Computed values

lanthanum rhodium nickel silicide (LaRhNiSi2) (P4/nmm), (100) surface, 8.2 Å thick layer
functional: vdW-DF-cx
remark: doubtful: it includes the strain energy of another functional's geometry
surface energy: 1.90 J/m²

intermetallic AlCu (P21/m), (010) surface, 6.0 Å thick layer
functional: EAM (force field)
surface energy: 1.26 J/m²

Hf3NbCN2 (Imm2), (100) surface, 11.1 Å film
functional: r²SCAN
surface energy: 1.70 J/m²

ordered Mg0.5Hg0.5Se (I-42d), (110) surface, 4.2 Å thick layer
functional: HSE06
surface energy: 0.25 J/m²

intermetallic Mg2MnNi3 (P63/mmc), (10-10) surface, 4.2 Å thick layer
functional: PET-OMat-S (machine-learned potential)
surface energy: 1.55 J/m²

TiNb2Ge6 (C222), (001) surface, 13.5 Å film
functional: HSE06
remark: doubtful: it includes the strain energy of another functional's geometry
surface energy: 2.13 J/m²

intermetallic Pt4Cu5 (I4/mmm), (001) surface, 3.8 Å thick layer
functional: MEAM (force field)
surface energy: 1.86 J/m²

intermetallic Zr2Ni2Sn (P42/mnm), (100) surface, 14.0 Å thick layer
functional: vdW-DF
remark: doubtful: it includes the strain energy of another functional's geometry
surface energy: 1.78 J/m²

TaMo8 (I4/mmm), (100) surface, 9.4 Å film
functional: r²SCAN+SOC
surface energy: 3.58 J/m²

intermetallic BaZnAl2 (R-3m), (11-20) surface, 4.3 Å thick layer
functional: PBEsol
surface energy: 0.76 J/m²

AgIn2AsSe2 (I-4m2), (100) surface, 8.5 Å film
functional: PET-OMAD-S (machine-learned potential)
surface energy: 0.40 J/m²

strontium manganese antimonide (SrMnSb2) (P4/nmm), (100) surface, 4.4 Å thick layer
functional: PBEsol
remark: not the ground state
surface energy: 0.64 J/m²

intermetallic LaRhNiAl2 (P4/nmm), (100) surface, 4.3 Å thick layer
functional: r²SCAN
surface energy: 1.24 J/m²

As2 O8 Si1 Sr1 (C2/m), (100) surface, 3.9 Å thick layer
functional: r²SCAN
surface energy: 1.85 J/m²

gold gallium telluride (AuGaTe3) (P-1), (001) surface, 12.5 Å thick layer
functional: PET-OMat-S (machine-learned potential)
surface energy: 0.22 J/m²

Ir (P63/mmc), (0001) surface, 6.6 Å film
functional: WC
remark: doubtful: it includes the strain energy of another functional's geometry
surface energy: 2.68 J/m²

intermetallic CaZr4Zn5 (P4/mmm), (101) surface, 9.9 Å thick layer
functional: LDA
remark: doubtful: it includes the strain energy of another functional's geometry
surface energy: 1.81 J/m²

Co1 P1 Te1 (P213), (001) surface, 11.5 Å thick layer
functional: WC
remark: doubtful: it includes the strain energy of another functional's geometry
surface energy: 1.02 J/m²

Ag2 K1 P1 Se4 (I-42m), (100) surface, 13.7 Å thick layer
functional: LDA
remark: doubtful: it includes the strain energy of another functional's geometry
surface energy: 0.26 J/m²

cesium palladium sulfide (Cs2Pd3S4) (Fmmm), (110) surface, 10.8 Å thick layer
functional: HSE06
remark: doubtful: it includes the strain energy of another functional's geometry
surface energy: 0.85 J/m²

Cl2 I1 Rb1 Sn1 (P-1), (110) surface, 18.4 Å thick layer
functional: sX-LDA
remark: doubtful: it includes the strain energy of another functional's geometry
surface energy: 0.15 J/m²

YTi2Ga2 (I4/mmm), (100) surface, 4.0 Å film
functional: HSE06
remark: doubtful: it includes the strain energy of another functional's geometry
surface energy: 1.58 J/m²

intermetallic Pt5Ag (P4/mmm), (110) surface, 9.8 Å thick layer
functional: PBEsol
surface energy: 2.10 J/m²

zirconium molybdenum aluminum nitride (Zr3MoAl2N2) (P3m1), (11-20) surface, 7.9 Å thick layer
functional: PBEsol
surface energy: 1.97 J/m²